DFT results

At the TM level, a neutral P_i center in LaMnRuP2 (I-4m2) (25-atom simulation cell) shows a D(E) averaged from about 0.4 eV below to about 0.4 eV above E_F of 0.620 states/eV per atom.